First-principles data

PBEsol gives AuCNS in R3m a m$_h$* (harmonic average over directions) of 0.527 m_e.
PBEsol gives LaTlSe$_2$ in R$\bar{3}$m a m$_h$* (harmonic average over directions) of 0.318 m_e, a modulus of rigidity (Hill average) of 20.90 GPa, an E$_{VRH}$ of 53.47 GPa, an elastic stiffness constant C$_{11}$ of 70.23 GPa and an elastic stiffness constant C$_{12}$ of 23.21 GPa.
HSE06 gives AgAuInBS$_4$ in I$\bar{4}$ a m$_h$* (harmonic average over directions) of 0.752 m_e.
r2SCAN predicts that Co$_3$IrSb$_4$TeSe$_3$ in R3 has a m$_h$* (harmonic average over directions) of 0.359 m_e, a largest normal-mode wavenumber at the simulation cell's Brillouin-zone center of 272.2 1/cm and a ΔE$_{mix}$ vs. R3 Ir$_4$Sb$_4$TeSe$_3$ and R3 Co$_4$Sb$_4$TeSe$_3$ of -1.149 meV per atom.
OFR2 gives Bi$_3$Tl$_3$Se$_2$STe$_3$ in Cm a m$_h$* (harmonic average over directions) of 0.163 m_e.
AM05 gives CsRbInGaO$_4$ in I$\bar{4}$ a m$_h$* (harmonic average over directions) of 2.185 m_e.
mTASK gives Sr2CdO3 in Immm (remark: doubtful) a m$_h$* (harmonic average over directions) of 1.171 m_e.
LDA predicts that RbVF$_6$ in R$\bar{3}$m has a m$_h$* (harmonic average over directions) of 3.526 m_e.
TM predicts that RbK2NaBr4 in P2/m has a m$_h$* (harmonic average over directions) of 1.268 m_e.
PBEsol predicts that Sr$_3$PbS$_4$ in Pm$\bar{3}$m has a m$_h$* (harmonic average over directions) of 0.146 m_e, a modulus of rigidity (Hill average) of 32.53 GPa, an E$_{VRH}$ of 81.60 GPa, a largest normal-mode wavenumber at the simulation cell's Brillouin-zone center of 216.3 1/cm, a ΔE$_{mix}$ vs. Fm$\bar{3}$m PbS and Fm$\bar{3}$m SrS of -11.06 meV per atom and a ν$_{VRH}$ of 0.254.
r2SCAN gives Ca2CdSeO6 in R-3 (remark: doubtful) a m$_h$* (harmonic average over directions) of 2.517 m_e.
optB86b-vdW gives InAl$_4$PSb$_4$ in I$\bar{4}$ a m$_h$* (harmonic average over directions) of 0.193 m_e.
PBEsol predicts that CuMg$_2$GaS$_4$ in I$\bar{4}$ (remark: doubtful) has a m$_h$* (harmonic average over directions) of 0.739 m_e.
MS2 gives FrRb$_2$Ag$_3$Bi$_2$ in R$\bar{3}$m a m$_h$* (harmonic average over directions) of 0.518 m_e.
HLE17 gives HgGa4As4S in R3m a m$_h$* (harmonic average over directions) of 0.090 m_e.
BEEF-vdW predicts that Cd$_5$ZnS$_4$Se$_2$ in Pmm2 has a m$_h$* (harmonic average over directions) of 0.271 m_e.